First-principles data

scheelite LuNbO4 (space group I41/a); DSH+SOC; calculated band-gap energy 6.68 eV